We ran DFT-r2SCAN on argon in an interstitial position (Ar_i) in sinoite (Si2ON2) (remark: this charge state isn't settled) and found that its r_min(Ar–O), charge state q = -2 is 2.53 Å. When argon in an interstitial position (Ar_i) in β-Ga2O3 (#12) is calculated with DFT-HSE06 (remark: the guest may have taken a host atom's site), the r_min(Ar–O), charge state q = +2 is 2.58 Å. We ran DD-RSH-CAM on argon in an interstitial position (Ar_i) in monoclinic HfO2 (#14) and found that its r_min(Ar–O), charge state q = +2 is 2.46 Å, its r_min(Ar–O), charge state q = 0 is 2.33 Å and its r_min(Ar–O), charge state q = -1 is 2.37 Å. We ran DFT-HSE06 on argon in an interstitial position (Ar_i) in ZrSiO4 (#141) (remark: this charge state isn't settled) and found that its r_min(Ar–O), charge state q = 0 is 2.32 Å, its r_min(Ar–O), charge state q = -1 is 2.36 Å and its r_min(Ar–O), charge state q = -2 is 2.35 Å.